Calculated properties

1. reaction AlCpI2* → AlI2* + (Cp)* on Al/Rh-terminated RhAl(110): harmonic transition-state theory on r²SCAN+rVV10//rev-vdW-DF2 (remark: the same calculation in rev-vdW-DF2 missed its lab check on barriers; close to its periodic image, so may depend on the cell's size; the barrier may be far too high, as the path may not begin at the reactant's lowest pose; only an estimate, as no saddle converged) log10 of the forward rate constant in s⁻¹ (200 °C) -1.0, log10 of the forward rate constant in s⁻¹ (300 °C) 1.7, log10 of the forward rate constant in s⁻¹ (400 °C) 3.7, log10 of the reaction probability per collision from the gas (300 °C) 0.0